Calculated properties

When the third transition state in the aqueous oxidation of the Ge-Sn bond of GeF3-SnH3 (a cluster model of GeSn) by peracetic acid (3 further explicit waters, etchant at 1 mol/L, multistep oxidation; at this point: H transfer) is calculated with ωB97M-V/SMD//B3LYP-D4, the partial charge on the central Ge from IAO population analysis is 0.98 e and the IAO charge on the leaving Sn is 1.06 e.
When the second transition state in the aqueous cleavage of the Ge-Ge bond of GeH(GeH3)2-GeH3 (a cluster model of germanium) by F⁻ (3 further explicit waters, etchant at 1 mol/L, direct path with no adduct; at this point: Ge-O forms and H transfer) is calculated with ωB97M-V/SMD//B3LYP-D4, the partial charge on the central Ge from IAO population analysis is 0.58 e, the IAO charge on the leaving Ge is -0.11 e and the Wiberg index of the developing Ge···O bond is 0.36.
When the intermediate in the aqueous cleavage of the Ge-Ge bond of GeH(OH)2-GeH3 (a cluster model of germanium) by water (3 further explicit waters, in pure water, direct path with no adduct; at this point: with the bond broken and a new group on the center) is calculated with ωB97M-V/SMD//B3LYP-D4, the partial charge on the central Ge from IAO population analysis is 1.49 e and the IAO charge on the leaving Ge is -0.34 e.
We ran ωB97M-V/SMD//B3LYP-D4 on the second transition state in the aqueous cleavage of the Ge-Ge bond of GeH2(GeH3)-GeH3 (a cluster model of germanium) by water (helped by F⁻) (3 further explicit waters, etchant at 1 mol/L, direct path with no adduct; at this point: 2 H transfers) and found that its partial charge on the central Ge from IAO population analysis is 0.68 e and its IAO charge on the leaving Ge is -0.18 e.
When the second intermediate in the aqueous cleavage of the Ge-H bond of Ge(SiH3)F2-H (a cluster model of SiGe) by OH⁻ (3 further explicit waters, etchant at 1 mol/L, associative path; at this point: with the bond broken and a new group on the center) is calculated with ωB97M-V/SMD//B3LYP-D4, the partial charge on the central Ge from IAO population analysis is 1.39 e, the IAO charge on the leaving H is -0.54 e and the Ge-O Wiberg bond order (new bond) is 0.84.
We ran ωB97M-V/SMD//B3LYP-D4 on the third transition state in the aqueous cleavage of the Ge-Ge bond of Ge(GeH3)3-GeH3 (a cluster model of germanium) by water (3 further explicit waters, in pure water, direct path with no adduct; at this point: H transfer) and found that its partial charge on the central Ge from IAO population analysis is 0.40 e and its IAO charge on the leaving Ge is -0.17 e.
We ran ωB97M-V/SMD//B3LYP-D4 on the second transition state in the aqueous cleavage of the Ge-Ge bond of GeH2(GeH3)-GeH3 (a cluster model of germanium) by OH⁻ with N(CH3)4⁺ (3 further explicit waters, etchant at 1 mol/L, its parts already together, direct path with no adduct; at this point: H transfer) and found that its partial charge on the central Ge from IAO population analysis is 0.67 e and its IAO charge on the leaving Ge is -0.05 e.
When the third transition state in the aqueous cleavage of the Ge-Si bond of GeH3-SiH3 (a cluster model of SiGe) by F⁻ (3 further explicit waters, etchant at 1 mol/L, direct path with no adduct; at this point: H transfer) is calculated with ωB97M-V/SMD//B3LYP-D4, the partial charge on the central Ge from IAO population analysis is 0.82 e and the IAO charge on the leaving Si is -0.03 e.
When the second transition state for hydrolysis of the Ge–Si bond in the SiGe cluster model GeH(OH)$_{2}$-SiH$_{3}$ in water (3 further explicit waters, in pure water, direct path with no adduct; at this point: 2 H transfers) is calculated with ωB97M-V/SMD//B3LYP-D4, the partial charge on the central Ge from IAO population analysis is 1.49 e and the IAO charge on the leaving Si is -0.10 e.
We ran ωB97M-V/SMD//B3LYP-D4 on the second transition state in the aqueous cleavage of the Ge-Ge bond of GeH3-GeH3 (a cluster model of germanium) by water (3 further explicit waters, in pure water, direct path with no adduct; at this point: H transfer) and found that its partial charge on the central Ge from IAO population analysis is 0.82 e and its IAO charge on the leaving Ge is -0.23 e.
We ran ωB97M-V/SMD//B3LYP-D4 on the second transition state in the aqueous cleavage of the Ge-H bond of GeH(GeH3)2-H (a cluster model of germanium) by NH3 (3 further explicit waters, etchant at 1 mol/L, direct path with no adduct; at this point: 2 H transfers) and found that its partial charge on the central Ge from IAO population analysis is 0.46 e and its IAO charge on the leaving H is -0.47 e.
We ran ωB97M-V/SMD//B3LYP-D4 on the intermediate in the aqueous cleavage of the Ge-H bond of GeH2(SiH3)-H (a cluster model of SiGe) by OH⁻ (3 further explicit waters, etchant at 1 mol/L, direct path with no adduct; at this point: with the bond broken and a new group on the center) and found that its partial charge on the central Ge from IAO population analysis is 0.64 e, its IAO charge on the leaving H is -0.55 e and its Ge-O Wiberg bond order (new bond) is 0.74.
When the intermediate in the aqueous cleavage of the Ge-Ge bond of Ge(GeH3)2(OH)-GeH3 (a cluster model of germanium) by F⁻ (3 further explicit waters, etchant at 1 mol/L, direct path with no adduct; at this point: with the bond broken and a new group on the center) is calculated with ωB97M-V/SMD//B3LYP-D4, the partial charge on the central Ge from IAO population analysis is 0.95 e, the IAO charge on the leaving Ge is -0.42 e and the Ge-F Wiberg bond order (new bond) is 0.57.
When the second intermediate in the aqueous cleavage of the Ge-Ge bond of Ge(GeH3)2F-GeH3 (a cluster model of germanium) by HF2⁻ (3 further explicit waters, etchant at 1 mol/L, associative path; at this point: with the bond broken and a new group on the center) is calculated with ωB97M-V/SMD//B3LYP-D4, the partial charge on the central Ge from IAO population analysis is 1.01 e and the IAO charge on the leaving Ge is -0.34 e.
When the sixth transition state in the aqueous cleavage of the Ge-O bond of GeF3-OGe(OH)3 (a cluster model of GeO2) by H2O2 (keeping its O-O bond) (3 further explicit waters, etchant at 1 mol/L, associative path; at this point: Ge-O breaks) is calculated with ωB97M-V/SMD//B3LYP-D4, the partial charge on the central Ge from IAO population analysis is 1.86 e and the IAO charge on the leaving O is -0.86 e.
When the third transition state in the aqueous cleavage of the Ge-H bond of Ge(OH)3-H by OH⁻ (3 further explicit waters, etchant at 1 mol/L, associative path; at this point: H transfer) is calculated with ωB97M-V/SMD//B3LYP-D4, the partial charge on the central Ge from IAO population analysis is 1.73 e and the IAO charge on the leaving H is -0.43 e.
We ran ωB97M-V/SMD//B3LYP-D4 on the second intermediate in the aqueous cleavage of the Ge-Ge bond of Ge(OGeH3)3-GeH3 (a cluster model of germanium under its native oxide) by OH⁻ (3 further explicit waters, etchant at 1 mol/L, associative path; at this point: with the bond broken and a new group on the center) and found that its partial charge on the central Ge from IAO population analysis is 1.73 e and its IAO charge on the leaving Ge is -0.38 e.
When the third transition state in the aqueous oxidation of the Ge-Si bond of GeH(GeH3)2-SiH3 (a cluster model of SiGe) by HO2⁻ (3 further explicit waters, etchant at 1 mol/L, multistep oxidation; at this point: Ge-O forms and O-O breaks) is calculated with ωB97M-V/SMD//B3LYP-D4, the partial charge on the central Ge from IAO population analysis is -0.36 e, the IAO charge on the leaving Si is 1.03 e and the Wiberg index of the developing Ge···O bond is 0.12.
We ran ωB97M-V/SMD//B3LYP-D4 on the second transition state in the aqueous oxidation of the Ge-Ge bond of GeF3-GeH3 (a cluster model of germanium) by H2O2 (3 further explicit waters, etchant at 1 mol/L, multistep oxidation; at this point: Ge-O forms and 2 H transfers) (remark: the vibrations don't confirm a saddle) and found that its partial charge on the central Ge from IAO population analysis is 1.02 e and its IAO charge on the leaving Ge is 0.81 e.
When the intermediate in the aqueous oxidation of the Ge-Si bond of GeH(GeH3)(SiH3)-SiH3 (a cluster model of SiGe) by H2O2 (3 further explicit waters, etchant at 1 mol/L, multistep oxidation; at this point: with the bond broken and nothing in its place) is calculated with ωB97M-V/SMD//B3LYP-D4, the partial charge on the central Ge from IAO population analysis is -0.46 e and the IAO charge on the leaving Si is 1.02 e.
We ran ωB97M-V/SMD//B3LYP-D4 on the third transition state in the aqueous cleavage of the Ge-Ge bond of Ge(GeH3)(OH)2-GeH3 (a cluster model of germanium) by NH2O⁻ (3 further explicit waters, etchant at 1 mol/L, associative path; at this point: H transfer) and found that its partial charge on the central Ge from IAO population analysis is 1.31 e and its IAO charge on the leaving Ge is -0.07 e.
When the second transition state in the aqueous cleavage of the Ge-Ge bond of Ge(GeH3)(OH)2-GeH3 (a cluster model of germanium) by water (helped by H3PO4) (3 further explicit waters, etchant at 1 mol/L, direct path with no adduct; at this point: 2 H transfers) is calculated with ωB97M-V/SMD//B3LYP-D4, the partial charge on the central Ge from IAO population analysis is 1.36 e and the IAO charge on the leaving Ge is -0.18 e.
When the third intermediate in the aqueous cleavage of the Ge-Ge bond of GeF3-GeH3 (a cluster model of germanium) by HF2⁻ (3 further explicit waters, etchant at 1 mol/L, associative path; at this point: with the bond broken and a new group on the center) is calculated with ωB97M-V/SMD//B3LYP-D4, the partial charge on the central Ge from IAO population analysis is 1.97 e and the IAO charge on the leaving Ge is -0.31 e.
When the second transition state (TS2) on the pathway in which OH⁻ attacks Ge(SiH$_{3}$)$_{2}$(OH)-SiH$_{3}$ (a cluster representing SiGe) in water and breaks its Ge–Si bond (3 further explicit waters, etchant at 1 mol/L, direct path with no adduct; at this point: H transfer) is calculated with ωB97M-V/SMD//B3LYP-D4, the partial charge on the central Ge from IAO population analysis is 0.82 e and the IAO charge on the leaving Si is 0.01 e.
When the third transition state in the aqueous cleavage of the Ge-Si bond of Ge(OSiH3)(SiH3)2-SiH3 (a cluster model of SiGe under its native oxide) by F⁻ (3 further explicit waters, etchant at 1 mol/L, associative path; at this point: H transfer) is calculated with ωB97M-V/SMD//B3LYP-D4, the partial charge on the central Ge from IAO population analysis is 0.86 e and the IAO charge on the leaving Si is -0.07 e.
We ran ωB97M-V/SMD//B3LYP-D4 on the second intermediate in the aqueous cleavage of the Ge-Ge bond of Ge(OH)3-GeH3 (a cluster model of germanium) by water (3 further explicit waters, in pure water, associative path; at this point: with the bond broken and a new group on the center) and found that its partial charge on the central Ge from IAO population analysis is 1.78 e and its IAO charge on the leaving Ge is -0.35 e.
When the third transition state in the aqueous cleavage of the Ge-Si bond of Ge(OSiH3)2(SiH3)-SiH3 (a cluster model of SiGe under its native oxide) by F⁻ (3 further explicit waters, etchant at 1 mol/L, associative path; at this point: H transfer) is calculated with ωB97M-V/SMD//B3LYP-D4, the partial charge on the central Ge from IAO population analysis is 1.32 e and the IAO charge on the leaving Si is -0.12 e.
We ran ωB97M-V/SMD//B3LYP-D4 on the intermediate in the aqueous cleavage of the Ge-H bond of GeH2(GeH3)-H (a cluster model of germanium) by OH⁻ (3 further explicit waters, etchant at 1 mol/L, direct path with no adduct; at this point: with the bond broken and a new group on the center) and found that its partial charge on the central Ge from IAO population analysis is 0.68 e, its IAO charge on the leaving H is -0.54 e and its Ge-O Wiberg bond order (new bond) is 0.75.
When the second intermediate in the aqueous cleavage of the Ge-H bond of Ge(GeH3)(OH)2-H (a cluster model of germanium) by OH⁻ (3 further explicit waters, etchant at 1 mol/L, associative path; at this point: with the bond broken and a new group on the center) is calculated with ωB97M-V/SMD//B3LYP-D4, the partial charge on the central Ge from IAO population analysis is 1.31 e and the IAO charge on the leaving H is -0.55 e.
When the third transition state in the aqueous cleavage of the Ge-Ge bond of GeH(GeH3)F-GeH3 (a cluster model of germanium) by HF2⁻ (3 further explicit waters, etchant at 1 mol/L, associative path; at this point: 2 H transfers) is calculated with ωB97M-V/SMD//B3LYP-D4, the partial charge on the central Ge from IAO population analysis is 1.13 e and the IAO charge on the leaving Ge is -0.19 e.
We ran ωB97M-V/SMD//B3LYP-D4 on the second intermediate in the aqueous cleavage of the Ge-Si bond of GeH(GeH3)2-SiH3 (a cluster model of SiGe) by F⁻ (3 further explicit waters, etchant at 1 mol/L, direct path with no adduct; at this point: with the bond broken and a new group on the center) and found that its partial charge on the central Ge from IAO population analysis is 0.57 e and its IAO charge on the leaving Si is -0.28 e.
When the third TS of the aqueous Ge(OH)$_{3}$-SiH$_{3}$ + HF reaction (Ge-Si bond-breaking pathway, cluster model of SiGe) (3 further explicit waters, etchant at 1 mol/L, associative path; at this point: 2 H transfers) is calculated with ωB97M-V/SMD//B3LYP-D4, the partial charge on the central Ge from IAO population analysis is 1.86 e and the IAO charge on the leaving Si is -0.09 e.